Crystal	Symmetry	Theory	m_e* [m₀]
Cd4Mg2S3Se3	P2/m	EV93	0.22
C4Cd3N8Zn	R-3m	AM05	0.71